Calculated properties

With r²SCAN+rVV10, we obtain for tetragonal potassium chloroplatinite in P4/mmm, no. 123 an averaged K self-IFC of 33 N/m, an averaged Pt self-IFC of 263 N/m and an averaged Cl self-IFC of 91 N/m.
Calculations on monoclinic AgInTe3Zn in Cm, no. 8 with r²SCAN+rVV10 yield an averaged Ag self-IFC of 54 N/m, an averaged Zn self-IFC of 81 N/m, an averaged In self-IFC of 115 N/m and an averaged Te self-IFC of 113 N/m.
With r²SCAN+rVV10, we obtain for monoclinic ordered MgTe0.5Se0.5 in Cm, no. 8 an averaged Mg self-IFC of 89 N/m, an averaged Te self-IFC of 100 N/m and an averaged Se self-IFC of 104 N/m.
With r2SCAN, we obtain for Rb2KScF6 in P21/c an averaged Rb self-IFC of 33 N/m, an averaged K self-IFC of 66 N/m, an averaged Sc self-IFC of 333 N/m and an averaged F self-IFC of 84 N/m.
Calculations on tetragonal tricopper silicide in I4/mmm, no. 139 with r2SCAN yield an averaged Cu self-IFC of 112 N/m and an averaged Si self-IFC of 111 N/m.
Calculations on tetragonal CsAuBr3 perovskite in I4/mmm with r²SCAN+rVV10 yield an averaged Cs self-IFC of 16 N/m, an averaged Au self-IFC of 164 N/m and an averaged Br self-IFC of 65 N/m.
With r2SCAN, we obtain for LaPt2B in P6222 an averaged La self-IFC of 115 N/m, an averaged Pt self-IFC of 127 N/m and an averaged B self-IFC of 165 N/m.
Calculations on hexagonal lanthanum oxysulfide with r2SCAN yield an averaged La self-IFC of 183 N/m, an averaged O self-IFC of 119 N/m and an averaged S self-IFC of 90 N/m.
Calculations on rhombohedral F2La2OSe in R-3m, no. 166 with r2SCAN yield an averaged La self-IFC of 173 N/m, an averaged O self-IFC of 109 N/m, an averaged Se self-IFC of 88 N/m and an averaged F self-IFC of 93 N/m.
With r2SCAN, we obtain for α-rubidium azide an averaged Rb self-IFC of 34 N/m and an averaged N self-IFC of 671 N/m.
Calculations on hexagonal Cs2Ni3S4 in P63/mmc, no. 194 with r²SCAN+rVV10 yield an averaged Cs self-IFC of 35 N/m, an averaged Ni self-IFC of 189 N/m and an averaged S self-IFC of 151 N/m.
Calculations on full-Heusler Co2GaMn with r2SCAN yield an averaged Co self-IFC of 172 N/m, an averaged Mn self-IFC of 189 N/m and an averaged Ga self-IFC of 173 N/m.